{"formula": "Zr2VTe6", "sg": "C2/m", "case": "sheet, 1 layer", "xc": "r2SCAN+D3(BJ)", "near-Fermi-level density of states (DOS, window half-width ≈ 0.2 eV) [states/eV per atom]": 0.345, "spin polarisation in the vicinity of the Fermi level [%]": 53.90, "largest local spin magnetic moment μ_spin [Bohr magnetons]": 1.920}
{"formula": "BaZn", "sg": "P63/mmc", "case": "(11-20) surface, 11.5 Å film", "xc": "hybrid DFT (HSE06)", "remark": "doubtful: it includes the strain energy of another functional's geometry", "surface energy γ [J/m²]": 0.48}
{"formula": "Mn3Nb2Ti", "sg": "#123", "xc": "DFT (PBEsol)", "near-Fermi-level density of states (DOS, window half-width ≈ 0.2 eV) [states/eV per atom]": 0.699, "spin polarisation in the vicinity of the Fermi level [%]": -10.01, "G_H [GPa]": 88.19, "VRH Young's modulus [GPa]": 233.6, "elastic stiffness coefficient c11 [GPa]": 419.6, "elastic stiffness coefficient c12 [GPa]": 124.0}
{"formula": "CuPd5As", "sg": "#123", "case": "neutral missing palladium atom (VPd) (11-fold site), supercell of 28 atoms", "xc": "hybrid DFT (HSE06)", "near-Fermi-level density of states (DOS, window half-width ≈ 0.4 eV) [states/eV per atom]": 0.348}
{"formula": "Bi2SnGa2 (101)", "sg": "#139", "case": "3.7 Å thick film", "xc": "HISS", "remark": "doubtful", "near-Fermi-level density of states (DOS, window half-width ≈ 0.2 eV) [states/eV per atom]": 0.521}
{"formula": "IrCs2Cl4Br2 (100)", "sg": "#139", "case": "3.7 Å thick film", "xc": "N12", "electron work function [eV]": 5.66}
{"formula": "Al2PdFe2B2 (100)", "sg": "#65", "case": "7.2 Å thick film", "xc": "hybrid DFT (HSE06)", "near-Fermi-level density of states (DOS, window half-width ≈ 0.2 eV) [states/eV per atom]": 0.285, "spin polarisation in the vicinity of the Fermi level [%]": -11.27, "largest local spin magnetic moment μ_spin [Bohr magnetons]": 2.562}
{"formula": "InMo4GeC2 (11-20)", "sg": "#187", "case": "7.8 Å thick film", "xc": "HISS", "calculated E_gap [eV]": 0.00}
{"formula": "HgCu2GeSTe3 (010)", "sg": "#8", "case": "8.5 Å thick film", "xc": "hybrid DFT (HSE06)", "calculated lowest direct band-gap energy E_dir [eV]": 1.683}
{"formula": "CuZrSc4", "sg": "#123", "case": "neutral interstitial copper (Cu(i)), supercell of 24 atoms", "xc": "BLYP", "near-Fermi-level density of states (DOS, window half-width ≈ 0.4 eV) [states/eV per atom]": 1.306}
{"formula": "CaZnAs", "sg": "C2/m", "xc": "hybrid DFT (HSE06)", "cell volume per atom [A^3/atom]": 23.1}
{"formula": "WMo", "sg": "P4/nmm", "case": "(100) surface, 6.7 Å film", "xc": "hybrid DFT (HSE06)", "electron work function [eV]": 4.88}
{"formula": "Co9MnV2", "sg": "#123", "case": "neutral cobalt-on-manganese antisite defect (Co(Mn)), supercell of 48 atoms", "xc": "DFT (r2SCAN)", "remark": "doubtful", "mean radial displacement of the defect's first coordination shell (positive outward) [angstrom]": -0.048, "greatest distance moved by any host atom [angstrom]": 0.052}
{"formula": "Cu3Ni2Pt", "sg": "#156", "xc": "DFT (r2SCAN)", "remark": "doubtful; without LO-TO splitting", "highest phonon wavenumber at q = 0 (without LO–TO splitting) [cm-1]": 276}
{"formula": "CuThAsO (100)", "sg": "#129", "case": "3.9 Å thick film", "xc": "DFT (r2SCAN)", "surface energy γ [J/m²]": 1.20}
{"formula": "MgYAl4", "sg": "P-3m1", "case": "(10-10) surface, 14.3 Å film", "xc": "HSEsol", "electron work function [eV]": 3.49}
{"formula": "GaTi4C2S", "sg": "#187", "case": "mercury atom occupying a gallium lattice site (HgGa), substituted fraction x = 1/4", "xc": "DFT (PBEsol)", "substitution energy [eV]": 0.70}
{"formula": "Ba2OFAt", "sg": "C2/m", "case": "La substituting for Ba (5-fold site), 1 in 12", "xc": "DFT (PBEsol)", "substitution energy [eV]": 0.04}
{"formula": "SnLa4Se3 (100)", "sg": "#139", "case": "6.1 Å thick film", "xc": "DFT (r2SCAN)", "near-Fermi-level density of states (DOS, window half-width ≈ 0.2 eV) [states/eV per atom]": 0.546}
{"formula": "Mo5Nb7", "sg": "#65", "case": "neutral missing molybdenum atom (VMo) (next to 8 Nb), supercell of 24 atoms", "xc": "hybrid DFT (HSE06)", "near-Fermi-level density of states (DOS, window half-width ≈ 0.4 eV) [states/eV per atom]": 0.720}
{"formula": "K3Na2I5", "sg": "Immm", "case": "S substituting for I (next to 4 K and 2 Na), 1 in 15", "xc": "hybrid DFT (HSE06)", "calculated widest DOS gap near the Fermi level E_F [eV]": 2.824, "calculated energy gap between occupied and unoccupied states [eV]": 1.785, "total spin magnetic moment of the cell [Bohr magnetons]": 1}
{"formula": "AgRuSc2C", "sg": "#123", "case": "silicon atom occupying a carbon lattice site (SiC), substituted fraction x = 1/6", "xc": "DFT (r2SCAN)", "a-axis lattice constant [angstrom]": 4.652, "c lattice constant [angstrom]": 3.942, "average nearest-neighbor distance at the 2-coordinate dopant site [angstrom]": 2.233, "lattice volume change on a per-atom basis [%]": 5.176}
{"formula": "CdMgSSe (010)", "sg": "#26", "case": "21.5 Å thick film", "xc": "DFT (r2SCAN)", "electron affinity [eV]": 4.17}
{"formula": "PdRh2Ti3 (101)", "sg": "#123", "case": "11.2 Å thick film", "xc": "r2SCAN+rVV10", "electron work function [eV]": 4.08}